MeSH adsorbed on bare Si(100), with buckled dimers (p(2×2)), coverage 0.85 per nm², reacted: split into CH3S (on Si) and H (on Si), 1 S-H bond opened / RPBE-D3//r2SCAN+rVV10 (remark: the same calculation in r2SCAN+rVV10 missed its lab check; other products may be lower) / reaction energy for chemisorption from the gas, with reaction at the surface (negative = exothermic): -2.39 eV
acetylacetone (enol) adsorbed on aminated monoclinic HfO2(001), with 3.8 bridging NH2 and 3.8 bridging OH per nm², coverage 0.95 per nm², reacted: split into C5H7O2 (on Hf) and H (on N), 1 O-H bond opened / r2SCAN+rVV10 (remark: not checked against measurements; the surface is metastable, as it has a lower form; other products may be lower) / reaction energy for chemisorption from the gas, with reaction at the surface (negative = exothermic): -1.90 eV
SiH₃Cl on p(2×2)-O/Ru(0001), 0.25 ML O in hcp hollows, coverage 0.99 per nm², reacted: split into SiHCl (on O and Ru) and 2 × H (on Ru), 2 Si-H bonds opened / r2SCAN+rVV10 (remark: not checked against measurements; other products may be lower) / reaction energy for chemisorption from the gas, with reaction at the surface (negative = exothermic): -2.78 eV
Hf(OiPr)4 adsorbed on amorphous SiO2 with 4.1 OH per nm², coverage 0.34 per nm², reacted: split into HfC9H21O3 (on O) and C3H7O (on Si), 1 Hf-O bond opened / r2SCAN+rVV10 (remark: this method missed its lab check; one small patch, and a learned potential made the glass; counts from the monomer, though the vapour can be largely dimers; the surface is metastable, as it has a lower form; other products may be lower) / reaction energy for chemisorption from the gas, with reaction at the surface (negative = exothermic): -1.93 eV
AlEt3 adsorbed on bare Cu2O(111), coverage 0.81 per nm², reacted: split into AlC4H10 (on Cu and O) and C2H5O (with O from the surface, unbound), 1 Al-C bond opened / rev-vdW-DF2//r2SCAN+rVV10 (remark: not checked against measurements; counts from the monomer, though the vapour can be largely dimers; the surface is metastable, as it has a lower form; other products may be lower) / reaction energy for chemisorption from the gas, with reaction at the surface (negative = exothermic): -4.03 eV